First-principles data

LiMgAs (#129) by DFT (PBEsol) => volume 17.2 Å³ per atom
KLiTe (#129) by DFT (PBEsol) => formation energy -1.07 eV per atom
CsRbSnCl6 (#166), 2 + 2 superlattice by DFT (PBE) (remark: doubtful) => hole mass (harmonic mean over directions) 1.970 m_e
Zr3Nb3Hg2 (P321), 3 + 3 superlattice by DFT (LDA) => calculated band gap 0.00 eV